At the r2SCAN+rVV10 level, NaLiV2Mo2O12 (P-1) shows a bulk modulus of 69 GPa. According to r2SCAN, Hf$_4$ZrN$_6$ (No. 63) has a bulk modulus of 242 GPa.